{"compound": "B4TaZr", "space_group": "P6/mmm", "method": "isotropic Eliashberg theory in r2SCAN", "isotropic Eliashberg Tc (r2SCAN) [K]": 0.5}
{"compound": "Re3W5", "space_group": "P-4m2", "method": "isotropic Eliashberg theory in r2SCAN", "isotropic Eliashberg Tc (r2SCAN) [K]": 13.1}
{"compound": "SrCu2Ga", "space_group": "R-3m", "method": "isotropic Eliashberg theory in r2SCAN", "isotropic Eliashberg Tc (r2SCAN) [K]": 0.4}
{"compound": "B2CNd", "space_group": "R-3m", "method": "isotropic Eliashberg theory in r2SCAN", "isotropic Eliashberg Tc (r2SCAN) [K]": 6.2}
{"compound": "BH3Pd6", "space_group": "P31m", "method": "isotropic Eliashberg theory in r2SCAN", "isotropic Eliashberg Tc (r2SCAN) [K]": 0.0}
{"compound": "GeMo2Tc", "space_group": "P4_2/mmc", "method": "isotropic Eliashberg theory in r2SCAN", "isotropic Eliashberg Tc (r2SCAN) [K]": 3.3}
{"compound": "HfPt6Ti", "space_group": "P6_3/mmc", "method": "isotropic Eliashberg theory in r2SCAN", "isotropic Eliashberg Tc (r2SCAN) [K]": 0.0}
{"compound": "B4Ti4Zn", "space_group": "Immm", "method": "isotropic Eliashberg theory in r2SCAN", "isotropic Eliashberg Tc (r2SCAN) [K]": 0.0}
{"compound": "Li2Ta3S6", "space_group": "P63/mcm", "method": "isotropic Eliashberg theory in r2SCAN", "isotropic Eliashberg Tc (r2SCAN) [K]": 0.5}
{"compound": "Ir2La6O", "space_group": "P2_1/c", "method": "isotropic Eliashberg theory in r2SCAN", "isotropic Eliashberg Tc (r2SCAN) [K]": 1.0}
{"compound": "BeCo3Si4", "space_group": "R-3m", "method": "isotropic Eliashberg theory in r2SCAN", "isotropic Eliashberg Tc (r2SCAN) [K]": 0.4}
{"compound": "LiLa2Mg3", "space_group": "R-3m", "method": "isotropic Eliashberg theory in r2SCAN", "isotropic Eliashberg Tc (r2SCAN) [K]": 2.1}
{"compound": "PdTe2", "space_group": "Pa-3", "observed": "PdTe2 (C6, P-3m1): superconducting temperature 1.69 K", "method": "isotropic Eliashberg theory in r2SCAN", "isotropic Eliashberg Tc (r2SCAN) [K]": 4.8}
{"compound": "C2Mo3", "space_group": "C2/m", "observed": "C2Mo3 (hexagonal, P63/mmc): superconducting temperature 8 K", "method": "isotropic Eliashberg theory in r2SCAN", "isotropic Eliashberg Tc (r2SCAN) [K]": 20.7}
{"compound": "B4BeCr3Si", "space_group": "Imm2", "method": "isotropic Eliashberg theory in r2SCAN", "isotropic Eliashberg Tc (r2SCAN) [K]": 0.7}
{"compound": "CaCuNiP2", "space_group": "P4/nmm", "method": "isotropic Eliashberg theory in r2SCAN", "isotropic Eliashberg Tc (r2SCAN) [K]": 0.0}